DFT results

Q: What does r²SCAN give for GdHf$_3$Ti$_7$PO$_{24}$ (P1, triclinic)?
A: The atomic volume is 11.3 Å^3/atom.

Q: What does r2SCAN+U give for CeV$_2$O$_7$ (Pa-3, cubic)?
A: The calculated density is 2.95 g cm⁻³ and the decomposition energy ΔE$_d$ (compound minus competing phases) is 13 meV atom⁻¹.

Task: estimate the RPBE result for CsTa3Si6N12 (P-62m, no. 189) (compare: mixture).
Answer: RPBE band gap 0.00 eV

Q: What does r2SCAN+rVV10 give for the (010) surface of Ba2Sr2ZrW3O6N6 (Cc)?
A: The semi-local DFT ionization potential (IP) is 1.28 eV and the depth of the conduction band minimum below the vacuum level in semilocal DFT is 0.20 eV.